Mg<sub>12</sub>PtIn<sub>3</sub> in P4/mmm, No. 123, neutral In monovacancy (site 1 of 2), 32-atom cell, from the pure elements by r2SCAN+D3(BJ)+SOC (remark: doubtful: it includes the strain energy of another functional's geometry) → formation energy 1.71 eV
ordered Ge<sub>2.5</sub>Si<sub>1.5</sub>C<sub>3</sub> in P1, No. 1, neutral Ge self-interstitial, 28-atom cell, from the pure elements by optPBE-vdW (remark: doubtful: it includes the strain energy of another functional's geometry) → formation energy 4.98 eV
mcbirneyite (Cu<sub>3</sub>V<sub>2</sub>O<sub>8</sub>), Bi dopant on a Cu site (4-fold site), 1 in 6 by HSE (remark: doubtful: it includes the strain energy of another functional's geometry) → substitution energy 0.54 eV
CaH<sub>2</sub>ZnSiO<sub>5</sub> in Cc, No. 9, neutral O self-interstitial, 40-atom cell by r2SCAN50 → calculated widest gap near the Fermi level 9.027 eV, calculated gap between filled and empty levels 9.027 eV
TiMo<sub>2</sub>Al in F-43m, No. 216, (110) surface plane, 8.8 Å film by r2SCAN+rVV10 → surface energy 2.47 J/m2
TlNiO3 in Pnma by r²SCAN → formation energy -0.89 eV/atom
Sn<sub>2</sub>InSbSe<sub>5</sub> in P2<sub>1</sub>, No. 4, Bi dopant on a Sn site (2-fold site), 1 in 8 by HSE (remark: doubtful: it includes the strain energy of another functional's geometry) → substitution energy 0.73 eV
Ga<sub>4</sub>AlN<sub>2</sub>P<sub>3</sub>, (11-20)-oriented slab, about 7 Å thick (on the ordered crystal's own axes) by r²SCAN → calculated band gap 1.47 eV
NiCuSn6 in R-3, (10-10) surface, 8.9 Å film by GGA-PBEsol → mean distance to the nearest neighbour 2.586 Å, distance between the film's outermost nuclei 7.388 Å, shortest distance between two atoms 2.510 Å
ordered PbS<sub>0.75</sub>Te<sub>0.25</sub> in Pm, No. 6, neutral Te self-interstitial, 32-atom cell, from the pure elements by SCAN (remark: doubtful: it includes the strain energy of another functional's geometry) → formation energy 1.88 eV
Cs<sub>2</sub>NiBr<sub>5</sub> in I4mm, No. 107, (100) surface plane, 7.5 Å film by vdW-DF-C09 → electron affinity 5.06 eV
YCu<sub>4</sub>Zn<sub>2</sub> in I4/mmm, No. 139, (100) surface plane, 15.9 Å film by r2SCAN+SOC (remark: doubtful: it includes the strain energy of another functional's geometry) → surface energy 1.54 J/m2
Sc<sub>3</sub>GaO in P6<sub>3</sub>/mmc, No. 194, (10-10) surface plane, 5.3 Å film by GGA-PBEsol → calculated band gap 0.00 eV
Ta<sub>3</sub>C<sub>2</sub> in R-3m, No. 166 by HSE (remark: doubtful: it includes the strain energy of another functional's geometry) → formation energy -0.78 eV/atom
YNi<sub>2</sub>Zn in Pmma, No. 51, (001) surface plane, 19.6 Å film by HSE → work function 3.40 eV
Sr<sub>2</sub>AuIn<sub>3</sub> in Cm, No. 8, (010) surface plane, 7.3 Å film by GGA-PBEsol → surface energy 0.80 J/m2